r2SCAN run on trigonal ordered Ga₀.₅Al₀.₅N [#156], ε_biax = -1.6% in the (0001) plane finished: m_e* = 0.28 m0